CaSnPbCl6 (P312), +1.2% (0001) biaxial strain
functional: PBEsol
out-of-plane strain normal to (0001): -1.980 %

Mo2CoNiSi2 (R-3m), +1% (0001) biaxial strain
functional: PBEsol
out-of-plane strain normal to (0001): -1.108 %

Ge2SbGaTe5 (P3m1), +1.2% (0001) biaxial strain
functional: rev-vdW-DF2
out-of-plane strain normal to (0001): -1.400 %

Sc2GaN3 (P-3m1), +1% biaxial strain in the (0001) plane
functional: PBEsol
out-of-plane strain normal to (0001): -0.477 %